Formula  Space group  System  Theory  Result
Pd-Pb compound Pd7Pb  Fm-3m, #225  at 2 GPa  DFT-HSE06  cell volume per atom 15.6 Å^3/atom
rubidium cobalt selenide (RbCoSe2)  C2/c, #15  -  DFT-r2SCAN  density of electronic states g(E) within roughly 0.4 eV on either side of the Fermi level 0.606 states/eV per atom; highest spin moment of any atom 1.907 μ_B
titanium molybdenum tantalum carbide (TiMoTaC3)  C2/c, #15  -  DFT (LDA)  density of electronic states g(E) within roughly 0.4 eV on either side of the Fermi level 0.401 states/eV per atom
CuFeBi  P4/nmm  +1.6% uniaxial strain along [001]  DFT-r2SCAN  calculated bandgap 0.00 eV
MnCuSi  Cm  -  DFT-r2SCAN  density of electronic states g(E) within roughly 0.4 eV on either side of the Fermi level 0.457 states/eV per atom; degree of spin polarisation around EF -18.34 %; highest spin moment of any atom 3.151 μ_B
Ag-Cu-Ga compound AgCu2Ga5  Cm, #8  -  PET-OMat-S (machine-learned potential)  cell volume per atom 16.4 Å^3/atom
Ac2SeTeCl2  P-3m1, #164  -  SevenNet-l3i5 (machine-learned potential)  lowest optical-branch frequency at the BZ center (negative for an imaginary mode) 21.92 cm-1
Ca2PtCuAl4  Amm2  -  SevenNet-l3i5 (machine-learned potential)  compression modulus 58 GPa